amorphous Ga-Zn-O with Ga:Zn = 5:1, Ga atom (bonded to 4 O; 3.41 Å from the defect) at an O vacancy with one H 2.2 Å away (charge -1; as H on metal; the missing O was bonded to 2 Ga and 1 Zn; the metals nearest to the vacant site are Ga at 1.6 Å, Ga at 1.7 Å, Zn at 2.4 Å, Ga at 3.0 Å and Ga at 3.1 Å) by HSE06 on r2SCAN geometries (remark: such values missed their lab check; a learned potential made the glass; metals trap two of the electrons) -> ⁷¹Ga quadrupole coupling constant (C_Q) 11.3 MHz
amorphous In-Ga oxide (In:Ga = 1:5), Ga atom (bonded to 4 O; 3.68 Å from the defect) at interstitial H (charge -1; as a hydroxyl; nearest metals Ga at 2.2 Å, Ga at 2.4 Å, In at 2.7 Å, In at 3.0 Å and Ga at 3.2 Å) by HSE06 on r2SCAN geometries (remark: such values missed their lab check; a learned potential made the glass; metals trap two of the electrons, and in HSE06 such forms are almost never as stable as charge +1; includes a lasting rearrangement of the glass) -> ⁷¹Ga quadrupole coupling constant (C_Q) 16.6 MHz
amorphous mixed oxide of indium, gallium and zinc in the atomic proportions 1:4:1, Ga atom (bonded to 4 O at 1.80 to 1.87 Å) (the higher in coupling of 2 such), quenched structure 6, no defects by HSE06 on r2SCAN geometries (remark: such values missed their lab check; a learned potential made the glass) -> ⁷¹Ga quadrupole coupling constant (C_Q) 18.8 MHz
amorphous Ga2O3, Ga atom (bonded to 5 O at 1.82 to 2.15 Å), defect-free, quenched sample 6 by HSE06 on r2SCAN geometries (remark: such values missed their lab check; a learned potential made the glass) -> ⁷¹Ga quadrupole coupling constant (C_Q) -22.2 MHz
amorphous Ga-Zn-O with Ga:Zn = 2:1, Ga atom (bonded to 4 O; 3.72 Å from the defect) at interstitial H (charge +1; as a hydroxyl; nearest metals Ga at 2.2 Å, Ga at 2.4 Å, Ga at 2.6 Å, Ga at 3.1 Å and Zn at 3.3 Å) by r²SCAN (remark: such values missed their lab check; a learned potential made the glass) -> ⁷¹Ga quadrupole coupling constant (C_Q) 24.4 MHz, EFG tensor asymmetry 0.62
amorphous In-Ga oxide (In:Ga = 1:2), Ga atom (bonded to 4 O; 2.84 Å from the defect) at interstitial H (charge +1; as a hydroxyl; nearest metals Ga at 2.4 Å, In at 2.8 Å, Ga at 2.8 Å, In at 3.0 Å and Ga at 3.1 Å) by HSE06 on r2SCAN geometries (remark: such values missed their lab check; a learned potential made the glass) -> ⁷¹Ga quadrupole coupling constant (C_Q) 19.7 MHz
amorphous Ga-Zn-O with Ga:Zn = 1:1, Ga atom (bonded to 4 O; 3.84 Å from the defect) at an O vacancy (charge +2; the missing O was bonded to 1 Ga and 3 Zn; nearest metals Ga at 2.1 Å, Zn at 2.2 Å, Zn at 2.3 Å, Zn at 2.4 Å and Zn at 3.7 Å) by LAK on r2SCAN geometries (remark: such values missed their lab check; a learned potential made the glass) -> ⁷¹Ga quadrupole coupling constant (C_Q) 20.4 MHz